| compound | space group | case | method | remark | result |
|---|---|---|---|---|---|
| Ta2IrAl3 | P63/mmc | neutral Ir vacancy, 36-atom cell | rev-vdW-DF2 | - | density of states N(E) averaged over approximately E$_{F}$ ± 0.4 eV 0.562 states/eV per atom |
| Al1 Ga6 Sb7 | #1 | - | LDA | - | calculated HOMO-LUMO energy gap ΔE$_{HL}$ 0.127 eV |
| SrCo2Ga2 | I4/mmm | (100) surface, 4.1 Å film | r2SCAN | doubtful | near-E$_{F}$ spin polarization 3.62 % |
| HfZrCS | R3m | neutral Zr vacancy, 28-atom cell | HSE06 | - | density of states N(E) averaged over approximately E$_{F}$ ± 0.4 eV 0.222 states/eV per atom |
| La1 N2 | #15 | (010) face, t$_{film}$ = 4.1 Å | optPBE-vdW | - | WF 2.60 eV |
| TiGeO4 | I41/a | - | vdW-DF3-opt2 | - | volume 9.6 Å³ per atom |
| Ba1 Pt2 Sb2 | #12 | neutral Pt-site vacancy (next to 1 Pt and 4 Sb), 40-atom simulation cell | r2SCAN | - | average outward displacement of the defect's nearest neighbors 0.073 Å; largest atomic shift in the host crystal 0.256 Å |
| ordered CaSn$_{0.75}$Ge$_{0.25}$N$_{2}$ | #166 | In substitutional on Sn, 1 in every 6 substituted | LDA | doubtful: it includes the strain energy of another functional's geometry | substitutional energy 1.33 eV |
| La1 Ni1 O4 Sr1 | #107 | Si substitutional on Ni, 1 in every 5 substituted | r2SCAN | - | substitutional energy -5.47 eV |
| Ba1 Bi1 F2 Sr1 | #107 | neutral F self-interstitial, 25-atom simulation cell | r2SCAN | doubtful: the average over energy may be far from the value at the Fermi level itself, and can even change the other way | density of states N(E) averaged over approximately E$_{F}$ ± 0.4 eV 0.077 states/eV per atom |
| H5 Ni1 Sr2 | #107 | - | r2SCAN | - | E$_{f}$ -0.52 eV per atom |
| ordered TaW$_{0.2}$Mo$_{0.8}$ | #123 | - | r2SCAN | - | density of states N(E) averaged over approximately E$_{F}$ ± 0.2 eV 0.693 states/eV per atom |
| Bi4 Te1 Y5 | #87 | (110) face, t$_{film}$ = 13.9 Å | r2SCAN | - | mean nearest-neighbour distance 3.040 Å; extent of the slab's atomic coordinates along the surface normal 13.00 Å; minimum distance between any two atoms 2.943 Å |
| Fe2 Ir3 Zn1 | #123 | (110) face, t$_{film}$ = 5.7 Å | PET-OMat-S (machine-learned potential) | - | specific surface energy 2.37 J m⁻² |
| Au1 C2 Ga1 Ti4 | #187 | (11$\bar{2}$0) face, t$_{film}$ = 7.6 Å | vdW-DF2 | doubtful: it includes the strain energy of another functional's geometry | specific surface energy 1.78 J m⁻² |
| MgZrAg | P4/nmm | - | EAM (force field) | doubtful: it relaxed to a cell whose proportions differ from the given one's by over 8% | volume 21.0 Å³ per atom |